Crystal	Case	Theory	Remark	Harmonic wavenumber (64-site cell, one k-point) [cm-1]
zinc-blende AlAs	C_As–Si_Al, charge 0, C3v symmetry, local vibrational mode: the highest of 5 found about its light atoms, mainly a stretch of Si-C	HSE06 at r2SCAN's lattice	further local modes may be missing	648